Simulation summary

| crystal | space group | case | functional | result |
|---|---|---|---|---|
| Ni1 Ru1 Y2 Zn1 | Imm2, no. 44 | biaxial ε∥ = +1%, (001) plane | PBEsol+DMFT | theoretical band gap 0.00 eV |
| Al1 N3 Sc2 | Immm, no. 71 | -1.5% uniaxial deformation along [001] | GGA-PBEsol | energy relative to the unstrained cell 3.266 meV/atom; uniaxial stress, positive in tension -6.640 GPa |
| Se4 Sr5 Te1 | Immm, no. 71 | uniaxial ε_[001] = +3.6%, ε⊥ = 0 | PET-OMat-S (machine-learned potential) | energy relative to the unstrained cell 8.640 meV/atom; uniaxial stress, positive in tension 2.284 GPa |
| Mn1 Te4 Ti1 | P-3m1, no. 164 | [11-20], [0001] shear strain component = +0.75% | r²SCAN+rVV10 | lowest optical phonon at the zone centre (negative if imaginary) 21.11 cm⁻¹ |